Simulation summary

[HSE06 hybrid DFT] NaMg2AlS4 (I-42m) (remark: doubtful): harmonic average of the effective mass of holes over crystal directions = 1.818 m_0
[r2SCAN meta-GGA] In4Hf3O12 (P1, triclinic) (remark: doubtful): harmonic average of the effective mass of holes over crystal directions = 2.459 m_0
[mTASK] Ba2HgAsBi (Cmc2_1, orthorhombic): harmonic average of the effective mass of holes over crystal directions = 0.308 m_0
[r2SCAN+D3(BJ)-ATM] InGa3Al2P6 (C2, monoclinic): harmonic average of the effective mass of holes over crystal directions = 0.275 m_0
[r2SCAN meta-GGA] Mg2Cd3S4Te (R3m): harmonic average of the effective mass of holes over crystal directions = 0.488 m_0
[DFT-LDA] SbTeBr (P3m1, trigonal), two-dimensional crystal, 1 layer: harmonic average of the effective mass of holes over crystal directions = 0.845 m_0
[rVV10] SrPb2O2Cl2 (C2/m, monoclinic) (remark: doubtful): harmonic average of the effective mass of holes over crystal directions = 2.906 m_0
[r2SCAN meta-GGA] HfZr3Ni4Ga2Sb2 (C2, monoclinic) (remark: doubtful: two programs disagree under PBEsol): harmonic average of the effective mass of holes over crystal directions = 0.674 m_0
[DFT (PBEsol)] MgAg2SiTe4 (I-42m, tetragonal): harmonic average of the effective mass of holes over crystal directions = 0.195 m_0, GH = 14.04 GPa, Young's modulus E in the Hill approximation = 38.26 GPa, C11 = 59.17 GPa, C12 = 41.80 GPa, C13 = 40.29 GPa
[TASK] InSb3S6 (Cmc2_1, orthorhombic): harmonic average of the effective mass of holes over crystal directions = 1.269 m_0
[DFT-LDA] CsLiZrF6 (P312, trigonal): harmonic average of the effective mass of holes over crystal directions = 2.671 m_0
[r2SCAN meta-GGA] In3Bi3Te2Se4 (P1, triclinic): harmonic average of the effective mass of holes over crystal directions = 0.421 m_0, GH = 8.83 GPa, Young's modulus E in the Hill approximation = 23.23 GPa, maximum zone-centre vibrational frequency of the computational cell = 153.5 cm^-1, enthalpy of mixing ΔH_mix from the R3m end members InBiTe2 and InBiSe2 = 7.740 meV atom⁻¹, VRH Poisson's ratio = 0.316
[r2SCAN meta-GGA] Hg2Mg2BeSe3Te2 (Cm, monoclinic) (remark: doubtful: two programs disagree under PBEsol): harmonic average of the effective mass of holes over crystal directions = 0.544 m_0
[DFT (PBEsol)] InAl3P3Sb (Pm): harmonic average of the effective mass of holes over crystal directions = 0.234 m_0, GH = 35.98 GPa, Young's modulus E in the Hill approximation = 92.19 GPa, maximum zone-centre vibrational frequency of the computational cell = 423.1 cm^-1, VRH Poisson's ratio = 0.281, Vickers hardness predicted by an empirical model = 5.432 GPa
[EV93] MgHg2Se3 (Imm2, orthorhombic): harmonic average of the effective mass of holes over crystal directions = 0.210 m_0
[DFT (PBEsol)] CsRbHOCl (Cm, monoclinic): harmonic average of the effective mass of holes over crystal directions = 2.202 m_0, GH = 6.64 GPa, Young's modulus E in the Hill approximation = 17.43 GPa, VRH Poisson's ratio = 0.313, vL (polycrystal) = 2.643 km/s
[rVV10] ZrS2Br2 (P-1, triclinic): harmonic average of the effective mass of holes over crystal directions = 1.454 m_0, GH = 13.00 GPa, Young's modulus E in the Hill approximation = 33.00 GPa, VRH Poisson's ratio = 0.270
[r2SCAN+D3(BJ)] Mg4Al3GaS10 (Cm): harmonic average of the effective mass of holes over crystal directions = 0.858 m_0, enthalpy of mixing ΔH_mix from the P-3m1 end members Mg2Ga2S5 and Mg2Al2S5 = 0.166 meV atom⁻¹
[r2SCAN meta-GGA] CuAlTe2 (Fdd2, orthorhombic): harmonic average of the effective mass of holes over crystal directions = 0.324 m_0
[r2SCAN meta-GGA] K2Li4SbAs (Pmm2, orthorhombic): harmonic average of the effective mass of holes over crystal directions = 0.407 m_0, GH = 12.78 GPa, Young's modulus E in the Hill approximation = 31.50 GPa, maximum zone-centre vibrational frequency of the computational cell = 435.6 cm^-1, enthalpy of mixing ΔH_mix from the Pmmn end members KLi2As and KLi2Sb = 7.429 meV atom⁻¹, VRH Poisson's ratio = 0.232
[MS-PBEl] CsKNa2Te2 (P-3m1): harmonic average of the effective mass of holes over crystal directions = 0.863 m_0
[r2SCAN+D3(BJ)+SOC] Ta3TeI7 (P6_3mc, hexagonal): harmonic average of the effective mass of holes over crystal directions = 1.782 m_0
[rMGGAC] TaTe4Cl (C2/c, monoclinic): harmonic average of the effective mass of holes over crystal directions = 0.640 m_0
[r2SCAN+D3(BJ)] CsBeCl3 (C2/m, monoclinic) (remark: doubtful): harmonic average of the effective mass of holes over crystal directions = 4.466 m_0